First-principles data

Crystal  Space group  Theory  Result
tetragonal Rb2MnHCl6  I4/mmm, No. 139  HSE06  calculated direct band gap 2.54 eV
rhombohedral Cs2RbAg3Sb2  R-3m, No. 166  HSE06  calculated direct band gap 2.04 eV; calculated energy gap including spin-orbit interaction 1.78 eV; calculated direct band gap with SOC 2.02 eV